Task: estimate the MACE-MPA-0 (machine-learned potential) result for Ba₃TiO₅ [P4̄3m, cubic].
Answer: longitudinal sound speed in the polycrystalline material 4.361 km/s, transverse acoustic velocity vT in polycrystalline form 2.006 km/s and Debye temperature from elastic wave velocities 246.1 K

Q: What does PET-OMAD-S (machine-learned potential) give for Cu7Tl [Fm-3m]?
A: The longitudinal sound speed in the polycrystalline material is 4.410 km/s, the transverse acoustic velocity vT in polycrystalline form is 2.100 km/s and the Debye temperature from elastic wave velocities is 300.4 K.

Q: What does MACE-MPA-0 (machine-learned potential) give for cubic BaTiO3 [Pm-3m]?
A: The longitudinal sound speed in the polycrystalline material is 7.268 km/s, the transverse acoustic velocity vT in polycrystalline form is 4.212 km/s and the Debye temperature from elastic wave velocities is 590.3 K.
In experiments on BaTiO3 (P4mm), the longitudinal speed of sound is 5.5 km/s (sample density 5.6 g/cm3) and the transverse speed of sound is 2.9 km/s.

Q: What does PET-OMAD-S (machine-learned potential) give for TaB [Fm-3m] (on the lattice of TaC)?
A: The longitudinal sound speed in the polycrystalline material is 6.478 km/s, the transverse acoustic velocity vT in polycrystalline form is 3.791 km/s and the Debye temperature from elastic wave velocities is 563.7 K.

Q: What does optPBE-vdW give for C15 PuNi₂ [Fd3̄m, cubic] (remark: doubtful: the cell is unstable against strain in DFT)?
A: The longitudinal sound speed in the polycrystalline material is 3.779 km/s, the transverse acoustic velocity vT in polycrystalline form is 1.906 km/s and the Debye temperature from elastic wave velocities is 256.7 K.

Task: estimate the MACE-MPA-0 (machine-learned potential) result for Ba₂RuHgO₆ [Fm3̄m, cubic].
Answer: longitudinal sound speed in the polycrystalline material 4.486 km/s, transverse acoustic velocity vT in polycrystalline form 2.068 km/s and Debye temperature from elastic wave velocities 278.9 K

Q: What does SevenNet-l3i5 (machine-learned potential) give for CrSn₁₂ [Im3̄, cubic]?
A: The longitudinal sound speed in the polycrystalline material is 2.473 km/s, the transverse acoustic velocity vT in polycrystalline form is 0.726 km/s and the Debye temperature from elastic wave velocities is 82.44 K.

Q: What does PET-OMat-S (machine-learned potential) give for Li₂Ti₃NbO₈ [P4₃32, cubic]?
A: The longitudinal sound speed in the polycrystalline material is 6.471 km/s, the transverse acoustic velocity vT in polycrystalline form is 3.187 km/s and the Debye temperature from elastic wave velocities is 477.6 K.

Q: What does MACE-MPA-0 (machine-learned potential) give for Ba₂CdWO₆ [Fm3̄m, cubic] (cell parameters taken from Ba₂MnWO₆)?
A: The longitudinal sound speed in the polycrystalline material is 5.292 km/s, the transverse acoustic velocity vT in polycrystalline form is 2.711 km/s and the Debye temperature from elastic wave velocities is 369.7 K.

Task: estimate the MACE-MPA-0 (machine-learned potential) result for gamma′-Ni3Al [Pm-3m].
Answer: longitudinal sound speed in the polycrystalline material 5.910 km/s, transverse acoustic velocity vT in polycrystalline form 3.174 km/s and Debye temperature from elastic wave velocities 470.4 K
In the lab, it shows a Debye temperature of 467 K (Cu3Au type, calorimetric, from fit at 10 to 15 K).

Task: estimate the MACE-MPA-0 (machine-learned potential) result for WMnFeGa [F4̄3m, cubic].
Answer: longitudinal sound speed in the polycrystalline material 5.313 km/s, transverse acoustic velocity vT in polycrystalline form 2.709 km/s and Debye temperature from elastic wave velocities 383.3 K

Q: What does PET-MAD-S 1.6 (machine-learned potential) give for pyrite PtP₂?
A: The longitudinal sound speed in the polycrystalline material is 5.823 km/s, the transverse acoustic velocity vT in polycrystalline form is 3.496 km/s and the Debye temperature from elastic wave velocities is 459.9 K.

Q: What does SevenNet-0 (machine-learned potential) give for ScNiSb [F4̄3m, cubic] (cell parameters taken from LuNiSb)?
A: The longitudinal sound speed in the polycrystalline material is 4.272 km/s, the transverse acoustic velocity vT in polycrystalline form is 2.071 km/s and the Debye temperature from elastic wave velocities is 253.0 K.

Task: estimate the GGA-PBEsol result for VRu₇ [Fm3̄m, cubic] (cell parameters taken from VNi₇).
Answer: longitudinal sound speed in the polycrystalline material 9.325 km/s, transverse acoustic velocity vT in polycrystalline form 4.815 km/s and Debye temperature from elastic wave velocities 731.4 K

Q: What does HSE give for NbIrCu4 [F-43m]?
A: The longitudinal sound speed in the polycrystalline material is 5.253 km/s, the transverse acoustic velocity vT in polycrystalline form is 2.694 km/s and the Debye temperature from elastic wave velocities is 384.8 K.

Q: What does GGA-PBEsol give for Ru₂CuAl₆ [C2/m, monoclinic] (ordered, space group C2/m)?
A: The longitudinal sound speed in the polycrystalline material is 5.930 km/s, the transverse acoustic velocity vT in polycrystalline form is 2.901 km/s and the Debye temperature from elastic wave velocities is 382.3 K.

Q: What does SevenNet-0 (machine-learned potential) give for TiBiO3 [Pm-3m]?
A: The longitudinal sound speed in the polycrystalline material is 5.580 km/s, the transverse acoustic velocity vT in polycrystalline form is 2.435 km/s and the Debye temperature from elastic wave velocities is 352.6 K.

Q: What does GGA-PBEsol give for Pt3AlNi4 [Pmm2]?
A: The longitudinal sound speed in the polycrystalline material is 4.888 km/s, the transverse acoustic velocity vT in polycrystalline form is 2.360 km/s and the Debye temperature from elastic wave velocities is 339.1 K.

Task: estimate the MACE-MPA-0 (machine-learned potential) result for Ba2ZnSeO6 [Fm-3m].
Answer: longitudinal sound speed in the polycrystalline material 5.030 km/s, transverse acoustic velocity vT in polycrystalline form 2.554 km/s and Debye temperature from elastic wave velocities 359.3 K

Task: estimate the GGA-PBEsol result for CoMn [P4/mmm] (on the lattice of IrMn).
Answer: longitudinal sound speed in the polycrystalline material 4.089 km/s, transverse acoustic velocity vT in polycrystalline form 2.860 km/s and Debye temperature from elastic wave velocities 397.0 K

Task: estimate the GGA-PBEsol result for Ga₄AlAs₅ [I4̄, tetragonal].
Answer: longitudinal sound speed in the polycrystalline material 5.068 km/s, transverse acoustic velocity vT in polycrystalline form 2.896 km/s and Debye temperature from elastic wave velocities 336.9 K

Task: estimate the r²SCAN result for Ba₂IrO₄ [P2/m, monoclinic].
Answer: longitudinal sound speed in the polycrystalline material 4.414 km/s, transverse acoustic velocity vT in polycrystalline form 2.335 km/s and Debye temperature from elastic wave velocities 289.7 K

Task: estimate the SevenNet-0 (machine-learned potential) result for VMo₃ [Fm3̄m, cubic].
Answer: longitudinal sound speed in the polycrystalline material 5.578 km/s, transverse acoustic velocity vT in polycrystalline form 1.560 km/s and Debye temperature from elastic wave velocities 213.7 K

Task: estimate the MACE-MPA-0 (machine-learned potential) result for ScNiZnAl [F-43m].
Answer: longitudinal sound speed in the polycrystalline material 5.473 km/s, transverse acoustic velocity vT in polycrystalline form 2.803 km/s and Debye temperature from elastic wave velocities 378.9 K

Q: What does GGA-PBEsol give for Nb6MnMg [Pm-3] (on the lattice of Nb6MnAl)?
A: The longitudinal sound speed in the polycrystalline material is 5.832 km/s, the transverse acoustic velocity vT in polycrystalline form is 2.818 km/s and the Debye temperature from elastic wave velocities is 371.2 K.

Q: What does MACE-MPA-0 (machine-learned potential) give for rock-salt ZrC [Fm-3m]?
A: The longitudinal sound speed in the polycrystalline material is 9.022 km/s, the transverse acoustic velocity vT in polycrystalline form is 5.383 km/s and the Debye temperature from elastic wave velocities is 750.2 K.
In experiments on ZrC (Fm-3m), the longitudinal speed of sound is 8.24 km/s (298 K) and the Debye temperature is 690 K (NaCl type, from elastic constants).

Task: estimate the GGA-PBEsol result for PdFeCo6 [Cmmm].
Answer: longitudinal sound speed in the polycrystalline material 6.098 km/s, transverse acoustic velocity vT in polycrystalline form 3.199 km/s and Debye temperature from elastic wave velocities 477.2 K

Q: What does r²SCAN give for FeCo₂Pt₅Ni₂ [P2/m, monoclinic]?
A: The longitudinal sound speed in the polycrystalline material is 4.798 km/s, the transverse acoustic velocity vT in polycrystalline form is 2.510 km/s and the Debye temperature from elastic wave velocities is 352.2 K.

Q: What does PET-MAD-S 1.6 (machine-learned potential) give for RhAl₂ [Fm3̄m, cubic]?
A: The longitudinal sound speed in the polycrystalline material is 5.513 km/s, the transverse acoustic velocity vT in polycrystalline form is 2.415 km/s and the Debye temperature from elastic wave velocities is 317.7 K.

Task: estimate the CHGNet 0.3.0 (machine-learned potential) result for rock-salt InN [Fm-3m] (on the lattice of HfN).
Answer: longitudinal sound speed in the polycrystalline material 6.716 km/s, transverse acoustic velocity vT in polycrystalline form 2.583 km/s and Debye temperature from elastic wave velocities 384.9 K
As measured, unstrained InN (P63mc) has a Debye temperature of 660 K (298 K).

Task: estimate the PET-MAD-S 1.6 (machine-learned potential) result for IrSn₂ [Fm3̄m, cubic].
Answer: longitudinal sound speed in the polycrystalline material 3.751 km/s, transverse acoustic velocity vT in polycrystalline form 1.758 km/s and Debye temperature from elastic wave velocities 211.6 K

Q: What does SevenNet-0 (machine-learned potential) give for CaMgPt₄ [F4̄3m, cubic]?
A: The longitudinal sound speed in the polycrystalline material is 3.799 km/s, the transverse acoustic velocity vT in polycrystalline form is 1.357 km/s and the Debye temperature from elastic wave velocities is 174.1 K.